Calculations on gaseous In(NCO)2 (name: bis(isocyanato)indium) with binary-encounter-Bethe (BEB) theory on G0W0 levels//ωB97X-D3(BJ) (remark: not checked against measurements) yield a rate coefficient for ionization by electron impact (Maxwell–Boltzmann distribution, k_BT_e = 2 eV) of 2.5e-16 m³/s, a rate coefficient for ionization by electron impact (Maxwell–Boltzmann distribution, k_BT_e = 3 eV) of 2.1e-15 m³/s, a rate coefficient for ionization by electron impact (Maxwell–Boltzmann distribution, k_BT_e = 5 eV) of 1.4e-14 m³/s and a rate coefficient for ionization by electron impact (Maxwell–Boltzmann distribution, k_BT_e = 10 eV) of 8e-14 m³/s.
With r2SCAN on HSE06 geometries, we obtain for the (Ca_{Al}–V_{O}) defect complex in corundum (Al2O3) (charge 0, spin 1/2, about C1 symmetry, nucleus: O with 4 Al at 1.91 to 1.97 Å, 4.22 Å from the atom with the most spin) (remark: in a test radical the isotropic part was over 25% off the all-electron value) a Fermi contact hyperfine coupling a_iso of ¹⁷O of -29.7 MHz and a ¹⁷O anisotropic hfi parameter (A∥ − a)/2 of -4.57 MHz.
Calculations on the elementary step *SiH2Br2 → *SiH2Br + *Br on tetragonal-phase MoSi2(110) with mixed Mo/Si termination with rev-vdW-DF2 (remark: this method missed its lab check; it probably has a faster way to split; the saddle is mainly another motion than the bond's breaking) yield an E_TS − E_IS, with the adsorbed reactant as initial state of 0.27 eV and an energy of the activated complex relative to the reactant in the gas phase of -1.89 eV.
Calculations on H_{i} in BN (F-43m) (spin magnetic moments of 0 and 1 μB in charge states +1 and 0, respectively) with r2SCAN meta-GGA (remark: such values missed their lab check) yield an emission FWHM at 0 K for hole capture in charge state 0 of 0.57 eV.
Calculations on the etch step (*O)2SiF2 + HCl(g) → (*O)SiClF2 + *OH (HCl breaking the Si-O back bond; once the site has reacted with 1 HF) on α-cristobalite SiO2(101) with 4.9 NH2 per nm² (1.63 nm² cell) with r2SCAN+rVV10 (remark: the surface is metastable, as it has a lower form) yield a bond length d_Si–Cl in the product for the bond formed in the reaction of 2.06 Å and a bond length d_O–H in the product for the bond formed in the reaction of 0.97 Å.
Calculations on an O atom (bonded to 3 Al at 1.77 to 1.95 Å; 2.9 Å from the defect's centre; 2.7 Å into the amorphous Al2O3 from the interface) at an O vacancy with added S (charge 0; 5.3 Å into the amorphous Al2O3 from the interface) in a stack of amorphous Al2O3 on amorphous InGaZnO4 with PBEsol ΔSCF on HSE06 geometries (remark: atoms' shifts narrowly missed their lab check; one small model of the interface) yield a defect-induced shift in the O 1s binding energy of the same atom of -0.22 eV, an O 1s core-level shift in the initial-state approximation, with respect to the same atom in the absence of the defect of -0.03 eV and a screening part of the defect-induced O 1s core-level shift (same atom, with vs. without the defect) of -0.19 eV.
Calculations on the gas-phase dissociative electron attachment e⁻ + Co(OAc)3 → Co(OAc)2⁻ (rearranged) + OAc with ωB97M-V//ωB97X-D3(BJ) (remark: not checked against measurements) yield a thermochemical onset at 0 K of 1.18 eV.
Calculations on gaseous ZrMeCl (name: chloro(methyl)zirconium) with binary-encounter-Bethe (BEB) theory on G0W0 levels//ωB97X-D3(BJ) (remark: not checked against measurements; a ground state's spin is unsure) yield a maximum total ionisation cross section by electron impact of 13.2 Å² and an E(σ_max) for electron-impact ionization of 62 eV.
With harmonic transition-state theory on rev-vdW-DF2, we obtain for the SiH2CH3–H bond-breaking step SiH3CH3* → SiH2CH3* + H* on Si-terminated TaSi2(10-12) with 3.9 N(CH3)2 nm⁻² preadsorbed (surface cell area 1.53 nm²) (remark: this method missed its lab check on clean surfaces' barriers; an adsorbed state may be short-lived; the surface itself rearranges; the layer rearranges into a higher form than its reference, and a lower one may exist; getting through the layer probably has a higher barrier) a log10 of the rate constant of the forward reaction in s⁻¹ at 200 °C of 10.8, a log10 of the rate constant of the forward reaction in s⁻¹ at 300 °C of 10.8 and a log10 of the rate constant of the forward reaction in s⁻¹ at 400 °C of 10.7.
With RPBE ΔSCF on r2SCAN+rVV10 geometries, we obtain for an O atom (in O3Ru; bonded to Ru) of reacted RuO4 (split into O3Ru (on Al) and O (on Al)) on bare Al(111) slab (adsorbed at an areal density of 0.91/nm²) (remark: not checked against measurements; other products may be lower) an O 1s BE shift (after adding the work function of the surface without adsorbates, reference: O attached to Ru in RuO4 vapor) of -5.70 eV.
Calculations on the binding of NO3⁻ to [Zn(NO3)2(H2O)4] in water to give [Zn(NO3)3(H2O)3]⁻ and H2O (ligand, in any protonation state: nitrate) with ωB97M-V/C-PCM//B3LYP-D4 with no outer waters (remark: the same calculation in ωB97M-V/SMD missed its lab check) yield a common logarithm of the equilibrium binding constant at 25 °C of 1.0.
Calculations on an ordinary Si-Si bond with 2 additional hydrogen atoms close to the interface between SiO2 and Si0.75Ge0.25(001) coherently strained to Si (distance from interface 1 into the Si0.75Ge0.25: 1.5 Å) with HSE06 hybrid DFT (remark: one site in one model; shallow levels aren't counted; includes a wider rearrangement of the stack; its depth differs with its charge) yield a stable charge state for E_F from E_V to E_C in Si0.75Ge0.25 of 0.00 e.
With LAK on r2SCAN geometries, we obtain for an O atom (bonded to 3 Ga; 2.73 Å from the defect) at an O vacancy holding one H (charge +1; as H on metal; the missing O was bonded to 2 Ga and 1 Zn; nearest metals Ga at 1.7 Å, Zn at 2.0 Å, Ga at 2.5 Å, Ga at 2.8 Å and Ga at 3.2 Å) in a-Ga-Zn-O (cation ratio Ga:Zn = 5:1) (remark: such values missed their lab check; a learned potential made the glass) a NQCC C_Q for ¹⁷O of 5.46 MHz.
With RPBE on r2SCAN geometries, we obtain for substitutional Pd on the Ru site in amorphous Ru80P20 (averaged over sites) (remark: the same calculation in r2SCAN missed its lab check; a learned potential made the glass; sites were chosen for an easy hop of the host's atom) an activation energy offset from ruthenium self-diffusion by vacancy hopping (migration energy difference minus vacancy binding energy) of -0.44 eV.
Calculations on an In atom (bonded to 6 O; 3.83 Å from the defect) at interstitial H (charge -1; as H on metal; nearest metals Zn at 1.7 Å, In at 1.9 Å, Zn at 2.2 Å, Zn at 3.3 Å and In at 3.5 Å) in amorphous multicomponent oxide with In, Ga and Zn cations in a mole ratio of 5:1:6 with r2SCAN meta-GGA (remark: not checked against measurements; a learned potential made the glass; usually not the lowest form at this charge; without the cell's charged background, about 0.2 eV higher per unit of positive charge; with the core hole its sign may differ) yield an In 1s binding energy shift in the initial-state approximation, relative to the In mean in the pristine film of -0.08 eV and an In 1s BE shift (initial state only, same atom, defective minus pristine) of -0.10 eV.
Calculations on an O vacancy near an interface of the Al-doped HfO2/SiO2 bilayer on Si(001) (0.8 Å into the amorphous SiO2 from interface 2, the first interface of SiO2 with HfO2, total charge +1, reaction: among the atoms of Si-H-Si, a step that breaks Si-H, O-Si and Hf-O and forms Si-Si, O-Hf, O-Hf, O-H, O-Hf and O-Al) with r2SCAN meta-GGA (remark: one path at one site in one model; the products have a lower arrangement; the start differs between HSE06 and r2SCAN; not checked against measurements) yield a ΔE_rxn of 0.42 eV.
Calculations on the reaction HfH(cyclo[CCHCHCHCH])Cp(NH)* → HfH(cyclo[CCHCHCHCH])(NH)* + (Cp)* on Hf/N-terminated HfN(100) with rev-vdW-DF2 (remark: the saddle has no imaginary mode on a rigid slab; the barrier may be too low, as DFT didn't follow the whole path) yield a breaking Hf-C bond distance at the TS of 2.98 Å, a q_Bader(ads) at the TS of -1.51 e and a change in forward activation energy on including zero-point energy of -0.02 eV.
Calculations on O bound to the N vacancy in V2N (P-31m) (lowest in energy of the symmetry-distinct N sites, O–V coordination number 6) with PBEsol on rescaled r2SCAN geometries (remark: not checked against measurements; includes the vacancy's move to another kind of site) yield an interstitial O–vacancy binding energy without zero-point correction (positive = attractive) of 2.05 eV and a vacancy trap binding energy for the oxygen interstitial (attraction positive, r2SCAN ZPVE included) of 2.05 eV.
With PBEsol on r2SCAN geometries, we obtain for substitutional Sn on the Zr site in amorphous ZrB2 (averaged over sites) (remark: not checked against measurements; a learned potential made the glass; some hops end in hardly any well; some hops differ from the host atom's; sites were chosen for an easy hop of the host's atom) an activation energy offset from zirconium self-diffusion by vacancy hopping (migration energy difference minus vacancy binding energy) of -1.15 eV.
With r2SCAN meta-GGA, we obtain for the (C_{Ge}–In_{Ge}) defect complex in Ge (lowest-energy configuration for each charge state) a relaxation volume in charge state -1 with the Fermi level at the valence band maximum of -16.1 Å3, a relaxation volume at charge -1, Fermi level at the bottom of the conduction band of -23.5 Å3, a gradient of formation energy against tensile biaxial strain, (001) plane, charge -1, p-type limit (E_F at VBM) of 94 meV/%, a dE_f/dε for uniaxial stress ∥ [110] (ε > 0 in tension, q = -1, E_F = E_VBM, min. over orientations) of 40 meV/% and a max. dE_f/dε over orientations (uniaxial stress ∥ [110], tensile ε > 0, q = -1, E_F = E_VBM) of 52 meV/%.
With TASK on r2SCAN geometries, we obtain for InGaZnO4 in the R3m structure with 11.1% V occupancy of the In positions (dopant density 1.4×10²¹ cm⁻³) (Ga/Zn layer-ordered crystal, periodic neutral dopants on C_s sites, pristine r2SCAN cell, no SOC) (remark: not checked against measurements; another form is close in energy, and other methods may prefer it; the relaxation didn't fully converge) a lowest min.-spin V d-level centroid in the CB, E − E_VBM of 4.50 eV, an E_min(V d, minority spin, CB) − E_VBM of 4.40 eV, an upper edge of the lowest minority-spin V d band in the conduction band, above the VBM of 4.57 eV, an occupancy of the lowest-energy minority-spin V d-like state in the CB of 0.0 % and a V weight of the lowest minority-spin V d level in the conduction band of 76 %.
Calculations on ZrO2 in space group Pca2₁ (No. 29) (coherent with the (011) plane of the polar phase at +1% biaxial strain, in its own most stable orientation) with r2SCAN+rVV10 yield a crystal volume per cation-sublattice site of 34.29 Å3 and a half the trace of the in-plane stress tensor (tensile positive) of 3.4 GPa.
Calculations on the (La_{Hf}–Y_{Hf}) defect complex in HfSiO4 (I41/amd) (charge 0, spin 1, about C1 symmetry, nucleus: O with 1 Si at 1.62 Å, 1 Hf at 2.15 Å and 1 Y at 2.60 Å, 6.67 Å from the atom with the most spin) with PBEsol on HSE06 geometries (remark: the defect's images may have set the spin's place) yield a Fermi contact hyperfine coupling a_iso of ¹⁷O of -6.99 MHz, a ¹⁷O anisotropic hfi parameter (A∥ − a)/2 of -24.8 MHz, an e²qQ/h for ¹⁷O of -4.68 MHz and a N↑ − N↓ in the atom's Voronoi cell of 0.314 electrons.
With HSE06 hybrid DFT, we obtain for a Si atom (bonded to 3 Si at 2.31 to 2.32 Å; 0.0 Å from the defect's centre; 2.0 Å into the Si from the interface) at a Si dangling bond (backed by three Si, a centre of the Pb family) (charge +1; 2.0 Å into the Si from the interface) in a stack of SiO2 on (111) silicon (model 2) (remark: one small model of the interface) an IAO partial charge on Si in the ground state of 0.28 e.